monoclinic HfO₂(001) after amination, with bridge-bonded NH₂ at 3.8 nm⁻² and bridge-bonded OH at 3.8 nm⁻², O atom (bonded to H and C; donating an H bond to N, donating an H bond to O) of intact adsorbed acetylacetone (enol), adsorbed at a surface density of 0.95 × 10¹⁴ per cm² by HSE06 ΔSCF on r²SCAN+rVV10 geometries (remark: not checked against measurements; the surface is metastable, as it has a lower form; at best metastable, as a reacted form is lower) -> oxygen 1s core-level binding-energy shift relative to O bonded to H and C in gaseous Hacac -0.02 eV
hydroxylated (111)-oriented slab of bixbyite In₂O₃ with 3.4 bridged OH groups per nm², O atom (in CH3O; bonded to C, and to 2 In of the surface) of the adsorbed product of the step OH* + MeOH → OMe* + H2O, adsorbed at a surface density of 0.56 × 10¹⁴ per cm² by r²SCAN ΔSCF on r²SCAN+rVV10 geometries (remark: not checked against measurements; the product may have lower forms) -> O 1s core-level shift relative to O bonded to H and C in gas-phase methanol -4.03 eV, initial-state part of the O 1s shift (relative to O bonded to H and C in gaseous MeOH) -1.04 eV, final-state (screening) part of the O 1s shift (relative to O bonded to H and C in gaseous MeOH) -2.99 eV
dried amorphous SiO2, with strained, exposed Si and 1.4 free OH per nm², O atom (bonded to C; one of 2 alike) of intact adsorbed CoCp(CO)2, coverage 0.69 per nm² by HSE06 ΔSCF on r²SCAN+rVV10 geometries (remark: not checked against measurements; one small patch, and a learned potential made the glass; the surface is metastable, as it has a lower form; at best metastable, as a reacted form is lower) -> core-level O 1s binding-energy shift (relative to O bonded to C in gaseous CoCp(CO)2) 1.13 eV
A-type lanthanum(III) oxide, nearest-neighbor Ge_La–Hᵢ pair, charge +2, atom: O with 5 La at 2.40 to 2.81 Å, 3.6 Å from the defect by r²SCAN ΔSCF (remark: such values missed their lab check) -> O 1s XPS chemical shift vs. the equivalent site in the defect-free crystal -0.08 eV, O 1s XPS chemical shift vs. the mean of all oxygen sites in the defect-free crystal -0.35 eV, O 1s initial-state CLS vs. the equivalent site in defect-free bulk -0.17 eV, core-hole screening component of the oxygen 1s XPS chemical shift vs. the same crystallographic site in the defect-free crystal 0.09 eV